DFT results

Formula & System & Functional & Mean length of its S-Cu bonds to the surface before the kick [Å] & Bader effective charge of the struck sulfur atom before momentum transfer [e] & Average Bader charge on the bonded Cu neighbours prior to recoil [e] \\
\hline
initially adsorbate-free Cu(111) slab with S added at an areal density of 9.1 nm⁻² & recoil ejection of S from the surface, outermost surface S, 3-fold coordinated to Cu, kicked straight out along the normal, lateral cell area 0.66 nm², 0 K & DFT (r2SCAN) & 2.15 & -0.66 & 0.38 \\